{"formula": "rutile-type chromium dioxide", "xc": "r2SCAN+U", "harmonic volumetric phonon heat capacity ρc_v at 298 K calculated with r²SCAN+U [MJ/(m³·K)]": 3.10}
{"formula": "β′-lithium nickel phosphate", "xc": "derived from harmonic phonons (r2SCAN+U, with PBEsol+U's Born charges)", "harmonic volumetric phonon heat capacity ρc_v at 298 K calculated with r²SCAN+U [MJ/(m³·K)]": 2.89}
{"formula": "Li2CrO3", "sg": "C2/c", "xc": "derived from harmonic phonons (r2SCAN+U, with PBEsol+U's Born charges)", "harmonic volumetric phonon heat capacity ρc_v at 298 K calculated with r²SCAN+U [MJ/(m³·K)]": 2.99}